First-principles data

Q: What does RPBE on r²SCAN geometries give for P substituted at the Ti position in non-crystalline TiB2 (average over sites) (remark: not checked against measurements; a learned potential made the glass; some hops end in hardly any well; some hops differ from the host atom's; only 2 sites gave a value; sites were chosen for an easy hop of the host's atom)?
A: The vacancy-mechanism activation energy referenced to Ti self-diffusion, ΔEm − Eb with Eb positive for attraction is -1.13 eV.